First-principles data

Calculations on an O atom (bonded to 1 In and 2 Ga; to 2 Ga and 1 Zn without the defect; 2.66 Å from the defect) at interstitial H (charge +1; as a hydroxyl; nearest metals Ga at 2.4 Å, Zn at 2.4 Å, Zn at 2.6 Å, Zn at 2.9 Å and Zn at 3.2 Å) in amorphous InGaZnO₄ cooled from the melt at 270 K/ps with LAK on r2SCAN geometries (remark: such values missed their lab check; a learned potential made the glass) yield a C_Q(¹⁷O) of 4.55 MHz.